Sc₂Pt₆B (#166) by r²SCAN → formation enthalpy -1.0 eV/atom
Rb₂Li₄Gd₄S₉ (#12) by r²SCAN → formation enthalpy -2.0 eV/atom
MgP₄O₁₁ (#14) by r²SCAN → formation enthalpy -2.4 eV/atom
Sr3CrN4 (Pmn21) by r²SCAN → formation enthalpy -0.9 eV/atom
Y₆Mg₂₃Te (#225) by r²SCAN → formation enthalpy -0.2 eV/atom
Zr₃Ni (#62) by r²SCAN → formation enthalpy -0.2 eV/atom
WSb3(PO4)6 (R3) by r2SCAN+U → formation enthalpy -2.1 eV/atom
YCuSnSe2S (Cmcm) by r²SCAN → formation enthalpy -1.1 eV/atom